DFT results

| Crystal | Symmetry | System | Functional | Remark | Strain along the (0001) plane normal [%] |
|---|---|---|---|---|---|
| TaMoFe4 | P-3m1 | +1.2% biaxial strain in the (0001) plane | GGA-PBEsol | doubtful | -0.796 |
| AgPt2Mg4 | R-3m, #166 | ε_biax = -0.8% in the (0001) plane | r2SCAN meta-GGA | - | 0.738 |
| Hg5SSeTe3 | R3m, #160 | ε_biax = +0.8% in the (0001) plane | r2SCAN meta-GGA | - | -0.655 |
| Fe2Si | P-3m1 | +0.5% biaxial strain in the (0001) plane | GGA-PBEsol | - | -0.303 |
| Al6Te2Se3S | P3m1, #156 | ε_biax = -1% in the (0001) plane | HSE06+D3 | - | 0.493 |
| Ti2RuO6 | P312, #149 | ε_biax = +0.75% in the (0001) plane | r2SCAN meta-GGA | - | -0.857 |
| Fe9Hf2Sc | R-3m, #166 | ε_biax = +3% in the (0001) plane | GGA-PBEsol | - | -2.153 |
| Hf3S4SeTe | P3m1, #156 | ε_biax = -0.8% in the (0001) plane | r²SCAN+D3(BJ) | - | 0.407 |
| Bi2Te3 | P-3m1 | +1% biaxial strain in the (0001) plane | HSE06+D3 | - | -0.906 |
| BiLa3Se2 | P-3m1, #164 | ε_biax = +0.5% in the (0001) plane | r2SCAN meta-GGA | - | -0.559 |
| AlCo2Si2 | P-3m1, #164 | ε_biax = -1% in the (0001) plane | r2SCAN meta-GGA | - | 0.533 |
| 27H-SiC | - | ε_biax = -0.5% in the (0001) plane | HSE06 hybrid DFT | - | 0.102 |
| InGa3Al3As7 | R3m | -1.5% biaxial strain in the (0001) plane | HSE06 hybrid DFT | - | 0.730 |
| Hg7Se5Te2 | R3m | -1.5% biaxial strain in the (0001) plane | r2SCAN meta-GGA | - | 1.351 |
| TiTlLiF6 | P312, #149 | ε_biax = +1.5% in the (0001) plane | HSE06 hybrid DFT | - | -1.051 |
| CoBa2B2O6 | R-3m, #166 | ε_biax = +3.6% in the (0001) plane | r2SCAN meta-GGA | - | -2.731 |
| AlGa5N3As3 | P3m1, #156 | ε_biax = -2.4% in the (0001) plane | r2SCAN meta-GGA | - | 1.264 |
| Ga2Zn2YCa | P-3m1, #164 | ε_biax = -1% in the (0001) plane | r2SCAN meta-GGA | - | 0.823 |
| Mg8SSe7 | P3m1 | -3% biaxial strain in the (0001) plane | HSE06 hybrid DFT | - | 2.726 |
| In5CuPd4 | P3m1, #156 | ε_biax = +1% in the (0001) plane | r2SCAN meta-GGA | - | -1.369 |
| Al2CrTa3C2 | P3m1, #156 | ε_biax = +3% in the (0001) plane | r2SCAN meta-GGA | - | -2.442 |
| Hf5Ge3 | P6_3/mcm, #193 | ε_biax = -1% in the (0001) plane | r2SCAN meta-GGA | - | 0.444 |
| Bi4Ag2Mg2Sr3 | P-3m1, #164 | ε_biax = +1.2% in the (0001) plane | r2SCAN meta-GGA | - | -0.788 |
| SrAsH | R3m, #160 | ε_biax = +1.5% in the (0001) plane | HSE06 hybrid DFT | - | -1.130 |